Calculated properties

compound	space group	theory	remark	result
cubic ZnMnFe4O8	F-43m	r2SCAN+U	-	elastic constant (C11) 242 GPa; elastic constant (C12) 146 GPa; elastic constant (C44) 88.8 GPa
tetragonal Ca2Pd3CuAs4	P-4m2	DFT (r2SCAN)	-	elastic constant (C11) 123 GPa; elastic constant (C12) 69.9 GPa; elastic constant (C13) 91.7 GPa; elastic constant (C33) 142 GPa; elastic constant (C44) 24.0 GPa; elastic constant (C66) 20.8 GPa
triclinic C7H9AgF4O4S2	P-1	r2SCAN+rVV10	-	elastic constant (C11) 24.4 GPa; elastic constant (C12) 11.6 GPa; elastic constant (C13) 15.6 GPa; elastic constant (C22) 22.7 GPa; elastic constant (C23) 11.9 GPa; elastic constant (C33) 32.7 GPa
orthorhombic ordered Ta0.5Nb1.5Ga	Cmmm	DFT (r2SCAN)	-	elastic constant (C44) 95.5 GPa; elastic constant (C55) 125 GPa; elastic constant (C66) 69.9 GPa
monoclinic La4SnAs2S	P2/m	r2SCAN+rVV10	-	elastic constant (C11) 116 GPa; elastic constant (C12) 36.7 GPa; elastic constant (C13) 46.3 GPa; elastic constant (C22) 108 GPa; elastic constant (C23) 51.6 GPa; elastic constant (C33) 101 GPa
scheelite-type NaTcO4	-	DFT (r2SCAN)	-	elastic constant (C16) -0.4 GPa
Ba6Nb5S17	P1	r2SCAN+rVV10	-	elastic constant (C24) -6.4 GPa; elastic constant (C25) 7.1 GPa; elastic constant (C26) -6.5 GPa; elastic constant (C34) -3.4 GPa; elastic constant (C35) -4.1 GPa; elastic constant (C36) 7.2 GPa
monoclinic BiGaTe3	P2_1/m	r2SCAN+rVV10	elastically unstable	elastic constant (C11) 38.1 GPa; elastic constant (C12) 7.7 GPa; elastic constant (C13) 7.2 GPa; elastic constant (C22) 56.5 GPa; elastic constant (C23) 10.1 GPa; elastic constant (C33) 40.4 GPa
B2 YAl	-	DFT (r2SCAN)	-	elastic constant (C11) 85.4 GPa; elastic constant (C12) 56.5 GPa; elastic constant (C44) 71.6 GPa
triclinic Ca(VO)2(PO4)2·4H2O	P1	r2SCAN+U	-	elastic constant (C24) -0.8 GPa; elastic constant (C25) -2.3 GPa; elastic constant (C26) -0.5 GPa; elastic constant (C34) 2.7 GPa; elastic constant (C35) 3.2 GPa; elastic constant (C36) 1.2 GPa
monoclinic KLi2(OH)3	P2_1/m	r2SCAN+rVV10	-	elastic constant (C46) -1.6 GPa
monoclinic NaZnPO4	P2_1/c	DFT (r2SCAN)	-	elastic constant (C46) -0.3 GPa
monoclinic Hf3NiPd3As4	Pm	DFT (r2SCAN)	-	elastic constant (C11) 186 GPa; elastic constant (C12) 106 GPa; elastic constant (C13) 94.6 GPa; elastic constant (C22) 203 GPa; elastic constant (C23) 111 GPa; elastic constant (C33) 249 GPa
cubic ScBe13	Fm-3c	DFT (r2SCAN)	-	elastic constant (C11) 321 GPa; elastic constant (C12) 12.1 GPa; elastic constant (C44) 111 GPa
monoclinic IrBi2	C2/m	r2SCAN+rVV10	-	elastic constant (C11) 59.3 GPa; elastic constant (C12) 43.3 GPa; elastic constant (C13) 27.0 GPa; elastic constant (C22) 98.6 GPa; elastic constant (C23) 50.5 GPa; elastic constant (C33) 115 GPa
LaYCu4	Immm	DFT (r2SCAN)	-	elastic constant (C44) 18.4 GPa; elastic constant (C55) 18.2 GPa; elastic constant (C66) 17.3 GPa
monoclinic Ba2LaAl2As4	C2/m	r2SCAN+rVV10	-	elastic constant (C44) 17.2 GPa; elastic constant (C55) 23.0 GPa; elastic constant (C66) 32.8 GPa; elastic constant (C15) 1.6 GPa; elastic constant (C25) 2.1 GPa; elastic constant (C35) 2.6 GPa
triclinic ZrCl2	P-1	r2SCAN+rVV10	-	elastic constant (C45) 2.8 GPa; elastic constant (C46) -0.3 GPa; elastic constant (C56) -1.6 GPa
RbCuC2	P42/mmc	DFT (r2SCAN)	-	elastic constant (C11) 173 GPa; elastic constant (C12) 4.2 GPa; elastic constant (C13) 8.5 GPa; elastic constant (C33) 18.3 GPa; elastic constant (C44) 3.2 GPa; elastic constant (C66) 1.7 GPa
monoclinic HfTi5N6	C2/m	DFT (r2SCAN)	-	elastic constant (C44) 207 GPa; elastic constant (C55) 205 GPa; elastic constant (C66) 175 GPa; elastic constant (C15) -32.9 GPa; elastic constant (C25) 22.0 GPa; elastic constant (C35) 0.4 GPa
K3FeS3	P21/c	r2SCAN+rVV10	-	elastic constant (C11) 43.3 GPa; elastic constant (C12) 14.0 GPa; elastic constant (C13) 20.7 GPa; elastic constant (C22) 32.9 GPa; elastic constant (C23) 13.1 GPa; elastic constant (C33) 45.0 GPa
monoclinic Na4Mn2(P2O7)F6	P2/c	r2SCAN+U	-	elastic constant (C46) 9.8 GPa
orthorhombic Ti3Ga2Sn	Cmmm	DFT (r2SCAN)	-	elastic constant (C11) 159 GPa; elastic constant (C12) 91.2 GPa; elastic constant (C13) 75.8 GPa; elastic constant (C22) 170 GPa; elastic constant (C23) 75.5 GPa; elastic constant (C33) 189 GPa
(NS2)(AsF6)	C2/m	r2SCAN+rVV10	-	elastic constant (C11) 48.0 GPa; elastic constant (C12) 8.8 GPa; elastic constant (C13) 17.5 GPa; elastic constant (C22) 23.4 GPa; elastic constant (C23) 17.1 GPa; elastic constant (C33) 26.2 GPa
tetragonal MgAl2Te4	I-4	r2SCAN+rVV10	-	elastic constant (C11) 46.1 GPa; elastic constant (C12) 19.9 GPa; elastic constant (C13) 27.4 GPa; elastic constant (C33) 46.5 GPa; elastic constant (C44) 26.0 GPa; elastic constant (C66) 21.0 GPa
orthorhombic V6Rh5Pt	Immm	DFT (r2SCAN)	-	elastic constant (C11) 293 GPa; elastic constant (C12) 169 GPa; elastic constant (C13) 181 GPa; elastic constant (C22) 389 GPa; elastic constant (C23) 157 GPa; elastic constant (C33) 277 GPa
tetragonal PdBi4	P4/nbm	r2SCAN+rVV10	-	elastic constant (C11) 110 GPa; elastic constant (C12) 49.9 GPa; elastic constant (C13) 55.5 GPa; elastic constant (C33) 63.9 GPa; elastic constant (C44) 6.7 GPa; elastic constant (C66) 26.7 GPa
orthorhombic Ti2GaGe3	Amm2	DFT (r2SCAN)	-	elastic constant (C44) 85.6 GPa; elastic constant (C55) 86.7 GPa; elastic constant (C66) 117 GPa
Cs2MnP2O7	Pnma	r2SCAN+U	-	elastic constant (C44) 13.7 GPa; elastic constant (C55) 12.6 GPa; elastic constant (C66) 10.4 GPa
orthorhombic Ta2Pd3S8	Pbam	DFT (r2SCAN)	-	elastic constant (C44) 12.3 GPa; elastic constant (C55) 15.9 GPa; elastic constant (C66) 31.5 GPa
tetragonal BaNbRhAs2	I-4m2	DFT (r2SCAN)	-	elastic constant (C11) 114 GPa; elastic constant (C12) 72.3 GPa; elastic constant (C13) 57.2 GPa; elastic constant (C33) 91.9 GPa; elastic constant (C44) 16.1 GPa; elastic constant (C66) 31.4 GPa
monoclinic Ba3SrCa2S6	C2/m	r2SCAN+rVV10	-	elastic constant (C11) 89.1 GPa; elastic constant (C12) 28.5 GPa; elastic constant (C13) 36.5 GPa; elastic constant (C22) 89.0 GPa; elastic constant (C23) 36.5 GPa; elastic constant (C33) 88.1 GPa